formula; space group; case; method; remark; result
O-adsorbed Cu(100) (θ = 1.0 O/nm², initially adsorbate-free surface); -; reaction H2O(g) → O(surface) + H2(g), 1.01 nm² cell; rev-vdW-DF2//r2SCAN+rVV10; r2SCAN+rVV10 missed its lab check; mean energy of reaction for building up this coverage from zero 0.42 eV
loss of Cl⁺ from gas-phase InCl(OH)2⁺ leaving neutral In(OH)2; -; -; ωB97M-V//ωB97X-D3(BJ); not checked against measurements; reaction energy for dissociation at 0 K 6.34 eV
ZnInGaO4; R3m; Sc on In's site, ordered model, neutral; HSE06; -; "nearest-neighbor Sc–O distance (6 O atoms) 2.15 Å; radial force constant kr between Sc and each of its 6 nearest O neighbours 2.4 eV/Å²"
ferromagnetic Co(0001) with one Co atom at a depth of 4.0 Å replaced by Ti; -; -; rev-vdW-DF2; this method missed its lab check on pure metals; substitution energy ΔE_sub (Ti source: solid Ti, Co sink: bulk ferromagnetic Co) -0.65 eV
amorphous Rh80C20; -; melt-quenched; LDA on PBEsol geometries; "some light atoms bonded to each other; not fully relaxed; a learned potential made the glass"; D(EF) 1.2 states/(eV atom)
the aqueous equilibrium [Fe(H2O)6]³⁺ + C2H2O2S²⁻ ⇌ [Fe(C2H2O2S)(H2O)4]⁺ + 2 H2O; -; ligand, in any protonation state: thioglycolate; r2SCAN-D4/SMD//B3LYP-D4 with 12 explicit outer waters; "the same calculation in ωB97M-V/SMD missed its lab check; the method's mean absolute error on like measurements is 1.9 log units; a ligand is largely a radical, so the oxidation state is only formal"; log10 of the complex formation constant at 25 °C 18.7
conversion of surface-bound AlH3Cl and MoO2Cl into surface-bound MoHO2Cl and AlH2Cl on Mo(110); -; -; r2SCAN+rVV10//rev-vdW-DF2; "this method puts whole depositions too far uphill; a bond is so stretched that an adsorbate may be little more than its pieces"; energy of reaction with all species adsorbed separately -0.31 eV
Langmuir–Hinshelwood step cyclo[C(CH)CHCHCHCH](a) + O(a) → cyclo[C(C)CHCHCHCH](a) + OH(a) over Ir(211); -; -; r2SCAN+rVV10//rev-vdW-DF2; not checked against measurements; energy of reaction with all species adsorbed separately -0.30 eV
the aqueous cleavage of the Si-C bond of Si(CH2SiH3)(OH)2-CH2SiH3 (a cluster model of SiC or SiCO) by HF2⁻; -; 3 further explicit waters, etchant at 1 mol/L, an alternative to the lowest path found, dissociative path; PBE0-D3(BJ)/SMD//B3LYP-D4; "this method missed its lab check; rough, as a constrained structure stands in for a saddle"; free energy of activation ΔG_act (25 °C, max. rise from reactants or any prior minimum) 155.9 kJ mol⁻¹
4-layer MoSe2 with AbA CaC AbA BcB stacking; -; sites lettered from the bottom, anions in capitals; HSE06-D3(BJ) on r2SCAN+rVV10 geometries; not checked against measurements; "potential step (top vacuum minus bottom vacuum) -48.0 mV; perpendicular 2D polarization P⊥ (positive from bottom to top) -0.425 pC/m"
an O vacancy near the interface of amorphous HfO2 on amorphous SiO2; -; 2.0 Å into the amorphous HfO2 from interface 1, total charge 0, reaction: among the atoms of the O vacancy + H2, a step that breaks Hf-H, Hf-O, Hf-H, Hf-O, Hf-O and Hf-H and forms Hf-O, Hf-H, Hf-O, Hf-O, Hf-O, Hf-O, Hf-H, Hf-H and O-Si; r2SCAN + harmonic transition-state theory; "one path at one site in one model; a more direct path may be much lower; may include a change elsewhere in the stack; a doubtful saddle; no saddle lies above both ends; only H's modes are counted; no tunnelling; not checked against measurements"; "hydrogen-to-deuterium isotope effect on the backward reaction rate at 125 °C 1.6; hydrogen-to-deuterium isotope effect on the backward reaction rate at 400 °C 1.2"
antipolar Pbca phase of ZrO2 with Ba substituted on 3.12% of the cation sites and 1.56% of the O sites vacant for charge compensation; -; clamped to the polar phase's (111) plane at -3% biaxial strain, in its own lowest orientation, one quasi-random Zr31BaO63 cell; r²SCAN; not checked against measurements; "shortest pseudocubic lattice parameter 5.006 Å; median of the three pseudocubic lattice parameters 5.085 Å; longest pseudocubic lattice constant 5.234 Å"